First-principles data

Within HSE06, hydrogen on the nitrogen site in 2H-AlN (charge -1, 1 unpaired electron, H relaxed off the site, like an interstitial beside a vacancy) (remark: from a small supercell, whose images affect the defect strongly; rough, as a distortion around the defect is nearly unstable) is found to have a stretching constant k(H–Al) for the nearest Al among atoms neighboring H or its starting site of 4.7 eV/Å², a longitudinal force constant between H and the 2nd nearest of the Al atoms neighboring it or its starting site of 0.0 eV/Å², a H–Al bond-stretching force constant (3rd closest Al atom among the neighbours of H and of its original site) of 0.0 eV/Å², a H–N stretching force constant for the 2 nearest N atoms among the neighbors of H and of its initial site of 2.7 eV/Å², a H–Al stretching force constant for the 4th to 5th nearest Al among the neighbors of H and of its initial site of -1.2 eV/Å² and a longitudinal spring constant between hydrogen and its 3rd through 4th nearest nitrogen atoms among the neighbors of its relaxed and initial positions of 2.7 eV/Å².